- amorphous InGaZnO4 of low density (5.24 g/cm³), In atom (with a share of the trapped electrons; neighbours O at 2.06, 2.11 and 2.13 Å; nearest metal In at 2.86 Å; 5.0 Å from the defect) at interstitial H (charge -1; as a hydroxyl; nearest metals Zn at 2.4 Å, In at 2.6 Å, In at 3.0 Å, Ga at 3.2 Å and Ga at 3.2 Å): HSE06 on r2SCAN geometries (remark: such values missed their lab check, which had only other elements; a learned potential made the glass; metals trap two of the electrons, and in HSE06 such forms are almost never as stable as charge +1; includes a lasting rearrangement of the glass) quadrupole coupling C_Q of ¹¹⁵In 313 MHz, field-gradient asymmetry η 0.56